Within revPBE, a (0 1 0)-oriented surface of ordered Hf1.5Ti0.5N (Amm2, orthorhombic) (15.0 Å thick) (remark: doubtful: it includes the strain energy of another functional's geometry) is found to have a surface energy γ of 2.33 J m⁻².
The (010) surface of Li4Cl3Br (C2/m) (9.1 Å film) was studied in PET-OMat-S (machine-learned potential), where its surface energy γ equals 0.28 J m⁻².
Within PW91, the (11-20) surface of In2PSb (P3m1) (8.7 Å film) (remark: doubtful: it includes the strain energy of another functional's geometry) is found to have a surface energy γ of 0.31 J m⁻².
Within PBE, the (0001) surface of α-Ti (P63/mmc) (18.6 Å film) is found to have a surface energy γ of 1.97 J m⁻². Experiment gives Ti (P63/mmc) a mean surface energy of 1.7 J/m².
Within PBE, a (0 0 1)-oriented surface of ReP3 (Pnma, orthorhombic) (12.9 Å thick) is found to have a surface energy γ of 1.91 J m⁻².
A (0 1 0)-oriented surface of CrVP2 (Imm2, orthorhombic) (9.4 Å thick) was studied in PBE (remark: doubtful), where its surface energy γ equals 2.53 J m⁻².
Within LDA, a (1 1 0)-oriented surface of rocksalt PbSe (Fm-3m, cubic) (19.8 Å thick) (remark: doubtful: it includes the strain energy of another functional's geometry) is found to have a surface energy γ of 0.54 J m⁻².
Within PBE, a (1 0 0)-oriented surface of ordered Ta0.5Nb0.5N (Imm2, orthorhombic) (4.4 Å thick) is found to have a surface energy γ of 2.98 J m⁻².
Within PET-OMAD-S (machine-learned potential), a (1 0 0)-oriented surface of Ti2Mo2CN (I-4m2, tetragonal) (4.2 Å thick) is found to have a surface energy γ of 2.06 J m⁻².
Within PBE+D3, the (001) surface of K3Cl2Br (Immm) (6.9 Å film) (remark: doubtful: it includes the strain energy of another functional's geometry) is found to have a surface energy γ of 0.39 J m⁻².
Within PET-OMAD-S (machine-learned potential), the (100) surface of Ti2SiGe (C2/m) (8.7 Å film) is found to have a surface energy γ of 1.14 J m⁻².
Within PET-OMAD-S (machine-learned potential), a (11-20)-oriented surface of GaVC2 (P3m1, trigonal) (6.7 Å thick) is found to have a surface energy γ of 1.34 J m⁻².
A (0 1 0)-oriented surface of B3AlP2As2 (Cm, monoclinic) (5.1 Å thick) was studied in PBE (remark: doubtful: it includes the strain energy of another functional's geometry), where its surface energy γ equals 0.93 J m⁻².
Within EAM (force field), the (111) surface of WCo3 (Pm-3m) (6.2 Å film) is found to have a surface energy γ of 2.01 J m⁻².
A (0 1 0)-oriented surface of TiSnO4 (Cmmm, orthorhombic) (13.4 Å thick) was studied in PBE, where its surface energy γ equals 0.63 J m⁻².
The (11-20) surface of Al2AsSb (R3m) (6.3 Å film) was studied in PET-OMat-S+D3(BJ) (machine-learned potential), where its surface energy γ equals 0.81 J m⁻².
A (11-20)-oriented surface of NiPt (R-3m, rhombohedral) (5.4 Å thick) was studied in PET-OMat-S (machine-learned potential), where its surface energy γ equals 2.24 J m⁻².
Within PBE, the (010) surface of InAlN2 (Pmc21) (5.8 Å film) is found to have a surface energy γ of 1.35 J m⁻².
A (0 0 1)-oriented surface of RuNiSi2 (P21, monoclinic) (9.1 Å thick) was studied in LDA (remark: doubtful: it includes the strain energy of another functional's geometry), where its surface energy γ equals 2.23 J m⁻².
A (11-20)-oriented surface of ordered Ga0.5Al0.5P (P3m1, trigonal) (9.7 Å thick) was studied in PET-MAD-S 1.6 (machine-learned potential), where its surface energy γ equals 0.87 J m⁻².
Within SevenNet-0 (machine-learned potential), a (0 1 0)-oriented surface of Ga5AlAs6 (Cm, monoclinic) (12.2 Å thick) is found to have a surface energy γ of 0.54 J m⁻².
Within PBE, a (11-20)-oriented surface of NbSiC2 (R3m, rhombohedral) (6.4 Å thick) is found to have a surface energy γ of 1.69 J m⁻².
Within PBEsol, a (0 1 0)-oriented surface of ordered PtGe0.5Si0.5 (P21/m, monoclinic) (5.5 Å thick) is found to have a surface energy γ of 1.52 J m⁻².
Within PBEsol, the (001) surface of Ti2NbN3 (I4/mmm) (6.4 Å film) is found to have a surface energy γ of 1.58 J m⁻².